Relaxed structures from a DFT study of Zn on Si's site near the interface of amorphous SiO2 on amorphous InGaZnO4

They can include metastable forms and reference structures, such as a clean host or a free molecule. Learned potentials proposed many of the starting structures, and made any amorphous part.

A periodic cell (Ga20In20O150Si34Zn21, charge +4), relaxed in r2SCAN:
245
Lattice="11 0 0 0 11 0 0 0 26.3236" pbc="T T T"
O 6.894 4.55 0.03
Si 9.295 10.098 0.082
O 4.716 10.282 0.149
O 7.609 9.982 0.153
O 9.731 0.569 0.491
O 6.732 1.909 0.454
Zn 0.453 5.816 0.549
O 1.545 7.497 0.526
Zn 8.835 2.182 0.63
O 4.649 3.773 0.607
Ga 6.277 0.168 0.727
O 2.176 2.527 0.747
O 2.05 10.411 0.847
In 5.401 5.824 0.904
O 9.537 6.047 0.969
O 6.6 7.524 1.165
O 9.988 9.072 1.169
In 8.595 7.594 1.859
Ga 0.936 8.782 1.851
Zn 3.037 3.899 1.97
In 1.931 1.036 2.202
O 9.077 3.277 2.197
O 1.096 4.776 2.173
O 6.088 10.82 2.511
Zn 4.661 9.401 2.635
O 4.333 5.451 2.695
O 2.788 8.482 2.819
Ga 10.741 3.66 2.853
O 0.014 7.538 3.074
O 6.019 2.896 3.184
O 0.745 10.242 3.209
O 0.461 2.041 3.302
O 3.545 10.965 3.335
O 3.159 2.564 3.466
Zn 7.873 2.579 3.492
O 8.175 8.579 3.65
Zn 3.724 7.026 3.741
Ga 5.592 4.574 3.788
Zn 0.871 5.971 3.828
Zn 7.491 10.344 3.81
O 7.054 5.691 3.937
In 5.072 1.241 4.011
Ga 2.312 9.835 4.121
O 8.577 0.919 4.203
O 5.186 8.273 4.285
O 10.428 4.59 4.489
In 10.676 0.645 4.637
In 10.004 8.27 4.742
Zn 6.9 7.47 4.88
O 2.443 6.195 4.955
Ga 2.595 2.22 5.196
O 6.293 10.933 5.283
In 8.466 4.981 5.365
O 1.73 0.597 5.452
O 4.821 4.605 5.463
O 7.371 3.194 5.561
O 2.678 9.077 5.717
O 8.662 7 5.839
O 10.075 10.014 5.782
O 4.281 1.857 5.944
Zn 5.117 9.382 5.951
O 0.235 7.201 6.119
In 7.963 1.229 6.321
O 10.156 1.928 6.293
O 1.923 3.595 6.283
Zn 10.939 3.739 6.28
Ga 3.206 4.995 6.273
Ga 1.988 7.547 6.462
Ga 5.709 3.538 6.74
O 6.284 8.017 6.949
O 9.528 4.832 7.288
In 2.127 10.548 7.28
O 3.191 6.466 7.407
Ga 10.009 6.729 7.458
O 6.236 1.89 7.576
O 4.331 10.174 7.552
Ga 4.631 0.995 7.724
O 6.628 4.936 7.692
Zn 9.956 9.96 7.704
O 4.086 3.966 7.921
O 7.951 10.719 7.899
Zn 5.433 6.563 8.077
Ga 7.49 8.87 8.06
O 1.672 8.693 8.209
O 2.862 1.295 8.347
Zn 10.521 1.754 8.271
O 9.228 8.227 8.278
O 0.37 0.038 8.431
O 8.666 2.258 8.412
Ga 2.528 3.105 8.506
Ga 8.02 4.029 8.595
O 0.389 6.245 8.72
O 0.684 3.304 8.776
Ga 7.128 1.202 9.265
In 2.299 7.011 9.362
O 4.451 7.575 9.471
O 5.234 0.639 9.648
Ga 10.793 4.749 9.564
O 6.876 8.923 9.806
In 4.814 9.575 9.761
O 6.845 3.095 9.893
O 8.959 4.974 9.903
Zn 0.949 9.64 9.916
Zn 5.105 3.985 9.971
O 3.316 3.106 10.308
O 6.129 5.721 10.638
O 3.258 5.715 10.663
O 2.894 10.122 10.714
O 10.328 10.255 10.777
O 7.799 0.552 10.911
In 3.171 1.136 10.891
O 1.369 8.063 11.082
In 8.414 9.457 11.105
Ga 7.892 5.78 11.235
O 0.505 4.962 11.262
Ga 4.708 6.698 11.288
O 9.787 2.471 11.364
Zn 2.355 4.273 11.527
Ga 10.57 0.834 11.735
O 8.868 7.289 11.712
In 7.762 2.54 11.807
O 1.269 1.555 11.879
O 4.737 8.489 12.012
O 5.693 2.615 12.248
In 0.18 6.884 12.302
Zn 10.591 3.79 12.522
O 7.747 4.56 12.63
In 2.666 8.918 12.709
O 3.618 1.196 13.002
O 4.436 5.65 13.062
O 7.554 9.33 13.17
O 9.878 0.006 13.309
Si 5.117 1.63 13.448
O 2.137 6.869 13.428
Ga 5.675 9.315 13.43
O 5.95 0.22 13.474
O 2.322 4.139 13.465
O 10.354 5.442 13.571
O 10.408 8.389 13.612
In 5.963 4.335 13.708
Zn 8.548 7.732 13.695
O 1.36 10.183 13.728
In 1.845 1.96 13.923
Si 3.008 5.573 13.93
O 6.523 7.192 13.932
Zn 7.901 0.152 13.955
O 8.195 2.058 14.009
O 10.82 2.688 14.099
Si 10.817 9.888 14.087
O 4.146 9.197 14.504
O 5.222 2.664 14.687
Si 9.433 2.559 14.948
O 6.229 6.27 14.866
Si 9.903 5.409 15.11
O 8.875 6.68 15.292
O 9.038 4.072 15.458
O 3.358 5.562 15.512
O 10.336 10.047 15.637
O 2.24 1.719 15.851
O 0.131 5.55 16.108
Si 4.235 9.6 16.107
O 9.735 1.585 16.193
O 5.423 10.7 16.162
O 7.904 10.805 16.392
Zn 7.523 6.399 16.451
Si 9.52 0.037 16.624
O 2.909 10.281 16.718
O 4.8 8.319 16.906
Si 2.553 0.842 17.146
O 4.535 3.84 17.09
Si 3.46 5.041 17.061
Si 6.521 0.222 17.219
O 6.352 1.819 17.406
O 1.997 4.609 17.61
Si 0.579 5.393 17.651
O 6.521 6.406 17.854
O 3.824 1.447 17.966
Si 4.999 2.558 17.969
O 1.29 0.858 18.148
O 3.964 6.207 18.071
Si 5.179 7.275 18.095
O 9.921 10.766 18.142
O 0.724 6.904 18.219
O 10.461 4.586 18.5
O 6.43 10.478 18.651
Si 10.941 0.7 19.012
O 10.119 2.074 19.23
O 5.591 8.101 19.429
O 5.361 3.083 19.456
O 2.641 8.191 19.574
Si 1.241 7.373 19.674
Si 10.284 3.58 19.768
Si 5.816 9.655 19.909
O 0.277 0.016 20.415
O 3.082 3.885 20.444
O 0.192 8.366 20.413
O 4.31 10.062 20.357
O 1.481 6.044 20.549
O 0.594 3.584 20.688
Si 4.667 3.844 20.693
O 9.041 4.059 20.712
O 5.129 5.398 20.833
Si 3.32 8.887 20.883
Si 1.78 4.564 21.094
O 6.713 9.828 21.23
Si 0.58 9.694 21.281
O 2.137 9.591 21.721
O 4.035 7.727 21.777
O 4.963 3.061 22.07
Si 4.966 6.437 22.066
Si 8.796 3.939 22.307
O 6.464 6.93 22.384
O 7.533 3 22.608
O 10.759 9.796 22.645
O 1.916 4.697 22.696
Si 6.705 10.378 22.776
O 6.013 0.833 22.894
O 8.86 8.027 22.872
Si 6.082 2.428 23.035
O 10.146 3.403 23.02
O 8.52 5.386 23.072
O 8.28 10.602 23.13
Si 7.812 6.867 23.223
O 4.353 5.602 23.345
Si 9.397 9.474 23.394
O 6.024 9.358 23.814
Si 2.914 5.058 23.897
O 5.752 2.873 24.566
Si 10.581 3.418 24.577
O 2.323 6.324 24.747
O 0.751 2.347 24.846
O 2.982 3.7 24.805
O 7.516 6.918 24.836
O 9.714 9.472 24.98
O 2.817 9.088 25.094
O 2.99 0.913 25.183
O 10.884 4.928 25.165
Si 2.263 2.375 25.446
O 9.16 3.162 25.371
In 8.689 5.275 25.588
In 6.143 8.459 25.612
Si 2.737 7.567 25.699
Si 3.125 10.461 25.93
Si 5.95 3.219 26.123
O 4.293 7.278 26.172

A periodic cell (Ga20In20O150Si34Zn21, charge +4), relaxed in r2SCAN:
245
Lattice="11 0 0 0 11 0 0 0 26.3236" pbc="T T T"
Si 9.321 10.112 0.095
O 4.758 10.271 0.131
O 7.637 9.973 0.181
O 6.753 1.9 0.428
O 1.582 7.476 0.526
O 9.746 0.567 0.566
O 4.685 3.752 0.584
Zn 0.474 5.802 0.579
Ga 6.3 0.164 0.745
Zn 8.85 2.185 0.65
O 2.211 2.511 0.762
In 5.423 5.8 0.89
O 2.092 10.398 0.855
O 9.555 6.034 0.987
O 10.027 9.045 1.135
O 6.597 7.515 1.174
In 8.6 7.601 1.828
Ga 0.969 8.764 1.854
Zn 3.063 3.879 1.983
In 1.95 1.016 2.219
O 9.088 3.28 2.218
O 1.111 4.755 2.194
O 6.103 10.803 2.527
O 4.357 5.423 2.69
Zn 4.694 9.376 2.686
O 2.825 8.46 2.83
Ga 10.754 3.643 2.878
O 0.054 7.529 3.084
O 6.027 2.862 3.201
O 0.772 10.23 3.205
O 0.475 2.023 3.318
O 3.562 10.941 3.368
O 3.167 2.547 3.485
Zn 7.885 2.571 3.507
O 8.191 8.562 3.632
Ga 5.605 4.545 3.797
Zn 0.888 5.95 3.841
Zn 3.745 6.995 3.753
Zn 7.514 10.329 3.83
O 7.075 5.648 3.944
In 5.089 1.211 4.043
Ga 2.324 9.802 4.134
O 8.585 0.913 4.223
O 5.206 8.241 4.341
O 10.452 4.563 4.524
In 10.685 0.633 4.652
In 10 8.239 4.737
Zn 6.916 7.431 4.863
O 2.464 6.166 4.965
Ga 2.604 2.197 5.212
O 6.318 10.902 5.314
In 8.487 4.963 5.395
O 1.728 0.582 5.475
O 4.835 4.582 5.477
O 7.384 3.186 5.585
O 2.635 9.042 5.737
O 8.64 6.988 5.846
O 10.074 9.99 5.77
O 4.282 1.822 5.959
Zn 5.172 9.331 6.018
O 0.206 7.161 6.12
In 7.968 1.222 6.343
O 10.159 1.903 6.327
O 1.955 3.564 6.341
Zn 10.951 3.718 6.327
Ga 3.237 4.997 6.307
Ga 1.953 7.504 6.461
Ga 5.741 3.546 6.761
O 6.311 7.995 7.075
O 9.544 4.825 7.327
In 2.137 10.517 7.292
O 3.051 6.416 7.461
Ga 10.005 6.721 7.487
O 6.242 1.889 7.592
O 4.33 10.155 7.565
Ga 4.641 0.976 7.726
O 6.672 4.913 7.737
Zn 9.96 9.957 7.683
O 4.115 3.95 7.936
O 7.964 10.73 7.934
Ga 7.521 8.897 8.128
O 1.629 8.695 8.242
Zn 10.503 1.736 8.311
O 9.251 8.233 8.291
O 2.858 1.277 8.356
Ga 2.508 3.096 8.445
Zn 5.693 6.571 8.384
O 0.365 0.024 8.451
O 8.656 2.241 8.477
Ga 8.011 3.991 8.672
O 0.665 3.3 8.775
O 0.36 6.264 8.777
Ga 7.122 1.198 9.299
In 2.302 7.011 9.395
O 4.424 7.589 9.529
O 5.236 0.626 9.645
Ga 10.77 4.745 9.57
In 4.827 9.573 9.81
Zn 5.05 3.996 9.897
O 6.885 8.918 9.867
Zn 0.833 9.592 9.884
O 6.786 3.088 9.951
O 8.944 4.95 9.963
O 3.279 3.092 10.269
O 6.154 5.824 10.515
O 3.296 5.69 10.683
O 2.887 10.087 10.701
In 3.077 1.116 10.805
O 10.263 10.263 10.777
O 7.755 0.541 10.966
O 1.307 8.082 11.07
O 0.484 4.942 11.275
Ga 7.863 5.762 11.286
In 8.356 9.439 11.256
O 9.719 2.471 11.393
Ga 4.721 6.685 11.37
Zn 2.319 4.245 11.47
Ga 10.517 0.833 11.768
O 1.21 1.594 11.824
O 8.853 7.256 11.786
In 7.697 2.53 11.864
O 4.736 8.417 12.17
In 0.178 6.866 12.325
O 5.657 2.493 12.37
Zn 10.56 3.786 12.535
O 7.594 4.554 12.669
In 2.626 9.024 12.681
O 3.522 1.012 12.907
O 4.577 5.649 13.123
O 2.193 6.879 13.306
O 7.475 9.181 13.275
O 9.734 10.927 13.274
O 2.385 4.154 13.396
Si 4.994 1.435 13.452
O 5.878 0.074 13.57
O 10.356 5.418 13.609
O 10.477 8.364 13.653
Ga 5.601 9.152 13.713
O 1.259 10.32 13.678
Si 3.059 5.599 13.835
Zn 8.607 7.721 13.79
In 1.857 1.963 13.886
In 5.892 4.115 13.909
Zn 7.807 0.087 14.014
O 8.117 2.028 14.047
O 10.76 2.563 14.012
Si 10.758 9.897 14.081
O 3.857 9.409 14.487
O 4.868 2.42 14.708
Si 9.408 2.511 14.933
O 5.882 7.679 15.117
Si 9.872 5.399 15.155
O 8.766 6.598 15.325
O 3.313 5.657 15.426
O 9.114 4.009 15.477
O 10.25 10.027 15.629
O 1.998 2.285 15.871
O 6.405 4.568 15.855
Si 3.828 9.89 16.047
O 0.126 5.58 16.131
Zn 7.098 6.198 16.091
O 9.707 1.548 16.185
O 5.263 10.617 16.281
O 2.577 10.813 16.397
O 7.814 10.823 16.358
O 6.308 7.938 16.539
Si 9.444 0.017 16.62
Si 3.553 5.186 16.939
O 4.483 3.861 16.951
Si 2.317 1.277 17.075
O 3.815 8.649 17.084
Si 6.438 0.241 17.191
O 6.239 1.838 17.298
O 2.148 4.939 17.687
Si 0.597 5.453 17.665
O 4.508 6.244 17.726
Si 4.997 7.759 17.68
O 3.652 1.671 17.928
Si 4.957 2.627 17.898
O 1.104 1.179 18.122
O 9.864 10.781 18.142
O 0.564 6.945 18.288
O 10.603 4.481 18.492
O 6.462 10.664 18.696
Si 10.834 0.764 19.022
O 5.785 8.196 19.015
O 9.935 2.065 19.363
O 5.353 3.184 19.357
O 2.622 7.99 19.625
Si 1.139 7.329 19.743
Si 10.319 3.566 19.806
Si 5.86 9.656 19.808
O 4.311 9.93 20.191
O 0.333 0.023 20.349
O 3.121 4.024 20.425
O 0.171 8.395 20.47
O 1.267 5.976 20.605
O 0.662 3.444 20.687
Si 4.706 3.897 20.653
O 9.143 4.191 20.754
O 5.253 5.415 20.831
Si 3.338 8.809 20.839
Si 1.76 4.528 21.11
O 6.677 9.731 21.186
Si 0.62 9.738 21.273
O 4.136 7.72 21.744
O 2.191 9.587 21.66
O 5 3.047 21.991
Si 5.042 6.424 22.079
Si 8.846 3.981 22.332
O 6.525 6.926 22.445
O 7.562 3.047 22.568
O 10.824 9.875 22.649
O 1.931 4.652 22.707
Si 6.73 10.357 22.714
O 6.063 0.831 22.775
O 8.94 8.046 22.884
Si 6.119 2.424 22.97
O 10.179 3.405 23.042
O 8.312 10.604 23.007
O 8.577 5.407 23.144
O 4.374 5.575 23.317
Si 7.884 6.902 23.27
Si 9.447 9.523 23.368
O 6.08 9.383 23.809
Si 2.937 5.042 23.893
O 5.775 2.828 24.514
Si 10.617 3.406 24.601
O 2.352 6.327 24.716
O 3.01 3.694 24.816
O 0.784 2.329 24.86
O 7.597 6.975 24.88
O 9.729 9.573 24.957
O 2.844 9.08 25.094
O 3.025 0.905 25.189
O 10.927 4.91 25.194
O 9.192 3.145 25.384
Si 2.296 2.365 25.46
In 8.729 5.266 25.595
In 6.159 8.474 25.614
Si 2.765 7.554 25.69
Si 3.16 10.451 25.934
Si 5.972 3.2 26.073
O 4.323 7.257 26.146
O 6.903 4.546 26.276

A periodic cell (Ga20In20O150Si34Zn21, charge +2), relaxed in r2SCAN:
245
Lattice="11 0 0 0 11 0 0 0 26.3236" pbc="T T T"
O 6.89 4.561 0.046
Si 9.311 10.101 0.084
O 4.729 10.31 0.117
O 7.619 9.992 0.163
O 9.76 0.574 0.426
O 6.726 1.916 0.445
Zn 0.461 5.821 0.545
O 1.55 7.511 0.526
Zn 8.845 2.173 0.596
O 4.64 3.785 0.598
Ga 6.281 0.176 0.734
O 2.159 2.542 0.735
O 2.071 10.441 0.841
In 5.405 5.835 0.92
O 9.556 6.059 0.982
O 6.635 7.514 1.153
O 10 9.081 1.175
In 8.629 7.599 1.884
Ga 0.927 8.782 1.873
Zn 3.03 3.91 1.969
In 1.928 1.051 2.2
O 9.081 3.279 2.156
O 1.098 4.788 2.174
O 6.078 10.827 2.511
O 4.325 5.462 2.692
Zn 4.647 9.418 2.674
Ga 10.724 3.672 2.833
O 2.745 8.498 2.827
O 10.982 7.549 3.087
O 6.014 2.902 3.169
O 0.733 10.27 3.195
O 0.478 2.073 3.318
O 3.538 10.972 3.345
O 3.174 2.558 3.438
Zn 7.874 2.591 3.452
Zn 3.704 7.04 3.74
O 8.163 8.584 3.657
Ga 5.589 4.576 3.785
Zn 0.849 5.979 3.834
Zn 7.481 10.354 3.819
O 7.047 5.702 3.916
In 5.066 1.257 4.022
Ga 2.288 9.863 4.133
O 8.566 0.933 4.187
O 5.158 8.289 4.282
O 10.375 4.627 4.449
In 10.653 0.658 4.62
In 9.976 8.271 4.769
O 2.426 6.217 4.95
Zn 6.873 7.474 4.862
Ga 2.56 2.227 5.16
O 6.283 10.954 5.294
O 1.713 0.593 5.441
O 4.811 4.626 5.447
In 8.428 4.994 5.376
O 7.34 3.211 5.562
O 2.657 9.094 5.721
O 10.058 10.028 5.783
O 4.235 1.845 5.942
O 8.647 7.002 5.87
Zn 5.117 9.4 5.956
O 1.848 3.628 6.14
O 0.229 7.213 6.128
Zn 10.904 3.753 6.214
In 7.953 1.258 6.312
O 10.147 1.946 6.257
Ga 3.168 4.982 6.258
Ga 1.983 7.559 6.46
Ga 5.67 3.562 6.755
O 6.257 8.024 6.952
O 9.529 4.826 7.29
In 2.118 10.567 7.282
O 3.183 6.479 7.396
Ga 9.994 6.733 7.456
O 6.21 1.917 7.585
O 4.308 10.185 7.564
Ga 4.622 1.005 7.729
O 6.617 4.939 7.693
Zn 9.941 9.988 7.709
O 3.981 3.985 7.797
O 7.926 10.721 7.897
Zn 5.392 6.538 8.044
Ga 7.478 8.86 8.048
Zn 10.543 1.791 8.229
O 1.684 8.701 8.218
O 9.224 8.243 8.283
O 0.368 0.059 8.411
O 2.867 1.309 8.405
O 8.665 2.244 8.378
Ga 2.566 3.127 8.58
Ga 8.008 4.014 8.59
O 0.376 6.261 8.726
O 0.723 3.317 8.797
Ga 7.152 1.186 9.263
In 2.302 7.012 9.36
O 4.472 7.551 9.478
Ga 10.792 4.754 9.558
O 5.251 0.632 9.657
In 4.819 9.564 9.743
O 6.877 8.905 9.802
O 6.903 3.07 9.911
O 8.953 4.971 9.895
Zn 0.963 9.635 9.907
O 3.375 3.123 10.358
Zn 5.222 3.826 10.44
O 6.129 5.664 10.749
O 3.21 5.764 10.729
O 2.913 10.107 10.716
O 10.341 10.243 10.761
O 7.825 0.537 10.919
In 3.18 1.12 10.88
O 1.378 8.067 11.095
In 8.433 9.44 11.07
O 9.823 2.471 11.344
O 0.501 4.968 11.258
Ga 7.917 5.764 11.259
Ga 4.707 6.697 11.29
Zn 2.341 4.285 11.547
Ga 10.59 0.829 11.695
O 8.887 7.28 11.707
In 7.814 2.526 11.81
O 1.292 1.537 11.868
O 4.743 8.484 12.016
O 5.706 2.657 12.213
In 0.199 6.879 12.304
Zn 10.606 3.786 12.527
O 7.798 4.539 12.654
In 2.677 8.905 12.704
O 3.641 1.246 12.991
O 4.449 5.616 13.083
O 7.574 9.34 13.133
O 9.92 0.019 13.291
O 5.96 0.242 13.438
Si 5.145 1.665 13.43
Ga 5.701 9.303 13.422
O 2.317 4.136 13.486
O 2.154 6.866 13.453
O 10.372 5.445 13.579
O 10.43 8.397 13.601
Zn 8.564 7.731 13.689
O 1.391 10.185 13.742
Zn 7.929 0.159 13.834
In 6.027 4.376 13.778
In 1.853 1.942 13.921
Si 3.022 5.563 13.942
O 6.553 7.227 13.928
O 8.219 2.049 14.006
O 10.842 2.68 14.11
Si 10.84 9.892 14.074
O 4.175 9.215 14.504
O 5.29 2.672 14.681
Si 9.455 2.553 14.948
O 6.246 6.293 14.885
Si 9.918 5.409 15.113
O 8.919 6.693 15.312
O 9.053 4.066 15.454
O 3.361 5.563 15.529
O 10.339 10.051 15.621
O 2.244 1.702 15.848
O 0.157 5.519 16.107
Si 4.27 9.609 16.106
O 9.735 1.581 16.202
O 5.446 10.721 16.165
Zn 7.544 6.448 16.454
O 7.922 10.783 16.459
Si 9.533 0.03 16.625
O 2.943 10.276 16.731
O 4.845 8.332 16.904
Si 2.58 0.842 17.14
O 4.559 3.858 17.105
Si 3.482 5.059 17.077
Si 6.536 0.232 17.236
O 6.381 1.833 17.416
O 2.022 4.622 17.639
Si 0.595 5.386 17.651
O 6.549 6.411 17.867
O 3.852 1.455 17.957
Si 5.021 2.567 17.968
O 3.978 6.234 18.078
Si 5.215 7.283 18.095
O 9.979 10.747 18.132
O 1.343 0.851 18.178
O 0.712 6.905 18.213
O 10.481 4.572 18.498
O 6.402 10.507 18.677
Si 10.983 0.685 19.011
O 10.151 2.056 19.224
O 5.586 8.118 19.438
O 5.375 3.081 19.463
O 2.624 8.205 19.569
Si 1.233 7.375 19.666
Si 10.303 3.562 19.761
Si 5.798 9.665 19.924
O 0.284 0.002 20.425
O 0.18 8.354 20.419
O 4.293 10.069 20.384
O 3.095 3.887 20.454
O 1.484 6.04 20.527
O 0.61 3.578 20.685
Si 4.681 3.839 20.699
O 9.05 4.029 20.692
O 5.148 5.391 20.839
Si 3.311 8.882 20.885
Si 1.789 4.568 21.092
O 6.7 9.842 21.242
Si 0.573 9.68 21.293
O 2.127 9.566 21.737
O 4.021 7.709 21.765
O 4.973 3.05 22.072
Si 4.968 6.434 22.066
Si 8.802 3.934 22.291
O 6.456 6.945 22.386
O 7.543 2.987 22.591
O 1.916 4.726 22.689
O 10.754 9.786 22.656
Si 6.706 10.376 22.795
O 6.017 0.834 22.927
O 8.852 8.026 22.853
Si 6.094 2.431 23.046
O 10.158 3.422 23.004
O 8.512 5.39 23.011
O 8.283 10.6 23.134
Si 7.813 6.859 23.212
O 4.356 5.596 23.34
Si 9.39 9.463 23.404
O 6.029 9.349 23.823
Si 2.91 5.075 23.899
O 5.764 2.904 24.564
Si 10.567 3.443 24.573
O 2.34 6.354 24.739
O 0.736 2.361 24.833
O 2.968 3.713 24.796
O 7.528 6.899 24.823
O 9.697 9.426 24.986
O 2.822 9.106 25.092
O 2.985 0.934 25.163
O 10.893 4.941 25.163
O 9.13 3.179 25.327
Si 2.245 2.389 25.439
In 8.698 5.276 25.627
In 6.172 8.464 25.626
Si 2.746 7.589 25.707
Si 3.136 10.485 25.923
Si 5.948 3.233 26.131
O 4.301 7.297 26.182

A periodic cell (Ga20In20O150Si34Zn21, charge +2), relaxed in r2SCAN:
245
Lattice="11 0 0 0 11 0 0 0 26.3236" pbc="T T T"
O 6.882 4.545 0.008
Si 9.318 10.091 0.067
O 4.747 10.298 0.09
O 7.625 9.978 0.153
O 9.767 0.56 0.427
O 6.739 1.904 0.465
Zn 0.458 5.813 0.546
O 1.554 7.501 0.52
Zn 8.855 2.159 0.607
O 4.646 3.762 0.595
Ga 6.291 0.161 0.734
O 2.164 2.533 0.733
O 2.09 10.432 0.839
In 5.405 5.818 0.904
O 9.55 6.053 0.972
O 10.008 9.06 1.149
O 6.62 7.508 1.154
In 8.618 7.597 1.867
Ga 0.932 8.77 1.869
Zn 3.033 3.9 1.968
In 1.934 1.041 2.199
O 9.082 3.279 2.156
O 1.102 4.782 2.172
O 6.078 10.81 2.51
O 4.327 5.452 2.684
Zn 4.655 9.403 2.69
Ga 10.728 3.666 2.832
O 2.753 8.487 2.828
O 10.989 7.542 3.082
O 6.013 2.896 3.173
O 0.737 10.259 3.189
O 0.476 2.062 3.309
O 3.542 10.962 3.348
O 3.173 2.549 3.437
Zn 7.873 2.588 3.449
O 8.168 8.583 3.643
Zn 3.711 7.028 3.741
Ga 5.59 4.572 3.783
Zn 0.856 5.973 3.835
Zn 7.486 10.352 3.819
O 7.048 5.697 3.907
In 5.065 1.25 4.025
Ga 2.29 9.853 4.133
O 8.567 0.934 4.184
O 5.163 8.278 4.298
O 10.382 4.622 4.446
In 10.655 0.654 4.62
In 9.98 8.27 4.759
Zn 6.883 7.473 4.859
O 2.429 6.216 4.955
Ga 2.56 2.223 5.161
O 6.287 10.951 5.293
O 1.71 0.59 5.441
O 4.812 4.626 5.446
In 8.435 4.992 5.362
O 7.341 3.214 5.564
O 2.657 9.094 5.726
O 10.048 10.027 5.776
O 4.233 1.838 5.943
O 8.647 7 5.851
Zn 5.126 9.4 5.969
O 1.847 3.628 6.133
O 0.231 7.216 6.127
Zn 10.905 3.752 6.217
In 7.951 1.258 6.31
O 10.145 1.946 6.256
Ga 3.169 4.981 6.26
Ga 1.985 7.56 6.468
Ga 5.673 3.568 6.759
O 6.266 8.03 6.966
O 9.528 4.831 7.279
In 2.122 10.568 7.286
O 3.193 6.482 7.401
Ga 9.998 6.731 7.454
O 6.209 1.92 7.584
O 4.31 10.187 7.573
Ga 4.62 1.008 7.736
O 6.61 4.946 7.704
Zn 9.939 9.986 7.705
O 3.976 3.985 7.792
O 7.923 10.726 7.901
Zn 5.38 6.552 8.032
Ga 7.482 8.863 8.074
Zn 10.543 1.792 8.23
O 1.689 8.703 8.227
O 9.227 8.239 8.271
O 0.366 0.06 8.404
O 2.865 1.314 8.409
O 8.666 2.251 8.373
Ga 2.567 3.131 8.586
Ga 8.011 4.021 8.585
O 0.391 6.26 8.719
O 0.722 3.322 8.795
Ga 7.154 1.185 9.257
In 2.311 7.018 9.371
O 4.481 7.56 9.488
Ga 10.803 4.762 9.565
O 5.249 0.645 9.661
O 6.884 8.914 9.826
In 4.826 9.575 9.77
O 6.914 3.077 9.911
O 8.961 4.994 9.876
Zn 0.95 9.638 9.908
O 3.379 3.142 10.36
Zn 5.234 3.827 10.457
O 2.918 10.13 10.735
O 6.132 5.666 10.814
O 3.211 5.784 10.764
O 10.328 10.255 10.753
O 7.803 0.531 10.915
In 3.182 1.141 10.897
O 1.395 8.084 11.104
In 8.415 9.453 11.14
O 9.818 2.482 11.323
O 0.503 4.98 11.266
Ga 7.942 5.77 11.252
Ga 4.705 6.722 11.3
Zn 2.342 4.291 11.564
Ga 10.585 0.843 11.682
O 8.893 7.29 11.713
In 7.816 2.493 11.815
O 1.284 1.566 11.858
O 4.741 8.492 12.037
O 5.713 2.682 12.211
In 0.238 6.887 12.322
Zn 10.566 3.811 12.523
O 7.848 4.519 12.633
In 2.659 8.955 12.721
O 3.639 1.31 13.009
O 4.474 5.638 13.155
O 7.541 9.292 13.203
O 9.869 0.026 13.26
Si 5.151 1.707 13.442
O 5.949 0.271 13.466
O 2.316 4.156 13.495
O 2.172 6.881 13.481
Ga 5.664 9.321 13.479
O 10.342 5.488 13.585
O 10.482 8.429 13.591
Zn 8.626 7.712 13.698
O 1.367 10.294 13.719
In 6.078 4.425 13.754
Zn 7.901 0.132 13.919
In 1.823 1.953 13.924
O 8.194 2.048 14.006
Si 3.026 5.569 13.981
O 10.807 2.701 14.106
Si 10.829 9.938 14.05
O 6.806 6.646 14.186
O 5.832 7.493 14.515
O 4.032 9.365 14.464
O 5.331 2.736 14.677
Si 9.417 2.585 14.94
Si 9.958 5.408 15.135
O 9.007 4.109 15.424
O 9.118 6.784 15.454
O 3.333 5.543 15.574
O 10.327 10.105 15.6
O 2.226 1.859 15.866
O 0.23 5.36 16.091
Si 4.111 9.68 16.08
O 9.687 1.627 16.212
O 5.386 10.68 16.178
O 7.888 10.795 16.38
Si 9.501 0.066 16.599
Zn 7.772 6.631 16.591
O 2.804 10.396 16.681
O 4.527 8.369 16.905
Si 2.501 0.951 17.141
O 4.557 3.834 17.132
Si 3.463 5.012 17.11
Si 6.506 0.203 17.207
O 6.341 1.797 17.408
O 6.299 6.375 17.416
O 2.023 4.529 17.697
Si 0.6 5.289 17.656
O 3.798 1.463 17.987
Si 5.001 2.541 17.987
Si 5.097 7.281 17.967
O 3.904 6.196 18.127
O 9.918 10.762 18.11
O 1.244 0.968 18.158
O 0.683 6.825 18.186
O 10.449 4.512 18.494
O 6.451 10.463 18.641
Si 10.915 0.691 19.011
O 10.047 2.025 19.304
O 5.663 8.051 19.291
O 5.378 3.025 19.486
O 2.602 8.157 19.514
Si 1.218 7.32 19.628
Si 10.267 3.54 19.788
Si 5.822 9.583 19.851
O 4.308 9.989 20.276
O 0.17 8.308 20.38
O 0.274 10.951 20.381
O 3.095 3.853 20.472
O 1.476 6 20.511
O 0.601 3.541 20.675
Si 4.682 3.794 20.712
O 9.041 4.064 20.724
O 5.175 5.338 20.833
Si 3.311 8.835 20.815
Si 1.78 4.532 21.088
O 6.685 9.754 21.198
Si 0.575 9.634 21.25
O 4.043 7.671 21.688
O 2.138 9.53 21.673
Si 4.976 6.399 22.04
O 4.963 3.014 22.092
Si 8.793 3.918 22.319
O 6.462 6.908 22.378
O 7.54 2.957 22.597
O 10.773 9.731 22.624
O 1.895 4.706 22.686
Si 6.713 10.323 22.74
O 6.028 0.785 22.869
O 8.864 7.984 22.854
Si 6.094 2.379 23.042
O 10.156 3.402 23.011
O 8.495 5.358 23.073
O 8.295 10.558 23.054
Si 7.804 6.841 23.229
O 4.339 5.584 23.316
Si 9.401 9.434 23.373
O 6.052 9.311 23.793
Si 2.898 5.065 23.887
O 5.764 2.822 24.57
Si 10.574 3.425 24.58
O 2.332 6.351 24.721
O 0.745 2.344 24.83
O 2.97 3.709 24.792
O 7.517 6.901 24.837
O 9.699 9.441 24.957
O 2.826 9.098 25.085
O 2.995 0.927 25.159
O 10.9 4.923 25.167
O 9.139 3.16 25.335
Si 2.253 2.38 25.436
In 8.7 5.26 25.617
In 6.16 8.461 25.62
Si 2.744 7.579 25.696
Si 3.147 10.477 25.915
Si 5.951 3.204 26.127
O 4.298 7.278 26.166
